DFT results

- Sb1 Te1 [P3̄m1], hole transport: r2SCAN+SOC (remark: The undoped crystal's own electrons and holes change the coefficient by 10 μV/K or more up to 10¹⁹ per cm³ at 300 K, up to 10²⁰ at 600 K and up to 10²⁰ at 900 K, and the second set's often at heavier doping and lower temperature too. Those values hang on the overlap, and on giving electrons and holes the same relaxation time. r2SCAN can close a real gap. HSE06 gives these bands no gap) Seebeck coefficient at 600 K (doping 1e+21 per cm³) 31 μV/K